First-principles data

SrAg2GeS2Se2 [P21212] | PBE0-1/3 (remark: doubtful: it includes the strain energy of another functional's geometry) | energy per atom referenced to the C2 atomic arrangement: 0.575 meV/atom
Ag2HgSnS2Se2 [P1], P1 order with 67% unlike pairs | MACE-MPA-0 (machine-learned potential) | energy per atom referenced to the C2 atomic arrangement: 23.91 meV/atom
Y3Sc3C2 [C2/m], C2/m order with 50% unlike pairs | SevenNet-l3i5 (machine-learned potential) | energy per atom referenced to the C2 atomic arrangement: 10.71 meV/atom
Cu2CdSnS2Se2 [P1], P1 order with 67% unlike pairs | hybrid DFT (HSE06) (remark: doubtful: it includes the strain energy of another functional's geometry) | energy per atom referenced to the C2 atomic arrangement: 9.142 meV/atom
Cu2Ga2STe3 [P1], P1 order with 50% unlike pairs | hybrid DFT (HSE06) | energy per atom referenced to the C2 atomic arrangement: -0.006 meV/atom
Mg2Sn2PAs3 [Cc] | PBEsol+D3(BJ) (remark: doubtful: it includes the strain energy of another functional's geometry) | energy per atom referenced to the C2 atomic arrangement: 34.39 meV/atom
Be2Ge2PSbAs2 [P1], P1 order with 58% unlike pairs | DFT (PBEsol) (remark: doubtful: it relaxed to a cell whose proportions differ from the given one's by over 8%) | energy per atom referenced to the C2 atomic arrangement: 23.69 meV/atom
Zn2Si2PSb2As [P1], P1 order with 50% unlike pairs | hybrid DFT (HSE06) | energy per atom referenced to the C2 atomic arrangement: -2.459 meV/atom
Li2PbSnS2Se2 [P-421m] | PBE0 (remark: doubtful: it includes the strain energy of another functional's geometry) | energy per atom referenced to the C2 atomic arrangement: -7.225 meV/atom
B5P2AsSb2 [P1], P1 order with 44% unlike pairs | hybrid DFT (HSE06) | energy per atom referenced to the C2 atomic arrangement: 7.408 meV/atom
Cu4Ag2Al9 [C2/m] | WC (remark: doubtful: it includes the strain energy of another functional's geometry) | energy per atom referenced to the C2 atomic arrangement: 3.215 meV/atom
HfTi2Si3 [P-1] | SCAN (remark: doubtful: it includes the strain energy of another functional's geometry) | energy per atom referenced to the C2 atomic arrangement: -1.557 meV/atom
SrMoWS6 [C2/c] | B3LYP (remark: doubtful: it includes the strain energy of another functional's geometry) | energy per atom referenced to the C2 atomic arrangement: -0.059 meV/atom
Mg2Ge2P3As [Pm], P1 order with 58% unlike pairs | DFT (PBEsol) | energy per atom referenced to the C2 atomic arrangement: 76.16 meV/atom
SrYLuF8 [C2/c] | DFT (PBEsol) | energy per atom referenced to the C2 atomic arrangement: -0.273 meV/atom
Cu2CdGeSe2Te2 [P1], P1 order with 50% unlike pairs | AM05 (remark: doubtful: it includes the strain energy of another functional's geometry) | energy per atom referenced to the C2 atomic arrangement: 59.63 meV/atom